First-principles data

crystal; space group; theory; remark; mixing energy relative to AlP and BP in the F-43m structure [meV per atom]
AlBP2; P-4m2; WC; doubtful: it includes the strain energy of another functional's geometry; 260.3